Computed values

compound	space group	system	theory	remark	total magnetic moment per atom [Bohr magnetons per atom]	measured
Al3Ni2Co	P4/mmm, no. 123	+2% biaxial strain in the (001) plane	WC	-	0.07	-
Ge2MoCrTe6	-	2D form, +0.5% uniaxial strain in its plane, at right angles to a shortest lattice vector	DFT (PBE)	-	0.60	-
Nb3VS4Se4	P-3m1, no. 164	+1% biaxial strain in the (0001) plane	PBE+D3(BJ)	-	0.06	-
Mn4N	Pm-3m	-	revTPSS	doubtful	0.33	saturation moment per atom = 0.234 μB (ε, 77 K)
CrCdSe2	R3m, no. 160	+2% uniaxial strain along [11-20]	DFT (PBEsol)	-	1.00	-
TaVS8	P422	on the lattice of TaNbS8	HSE06 hybrid DFT	doubtful	0.18	-
rock-salt VO	Fm-3m	+3% biaxial strain in the (110) plane	PBEsol+U	-	0.00	-
infinite-layer FeCaO2	P4/mmm, no. 123	-	DFT (PBEsol)	-	0.69	-
In2NiCo	P4/mmm, no. 123	-2.4% biaxial strain in the (001) plane	DFT (PBEsol)	-	0.11	-
Ti2CoMnO6	R3, no. 146	-	DFT (PBEsol)	not the ground state	0.40	-
Ti2CrN3	P-3m1	+2.25% shear strain between [1-100] and [0001]	SCAN	-	0.43	-
iron monosilicide	P213, no. 198	on the lattice of RuSi	SCAN	-	0.79	unstrained FeSi (phase not stated): saturation moment per atom = 0.1 μB (5 K, disordered alloy, per Fe atom, magnetisation measurements)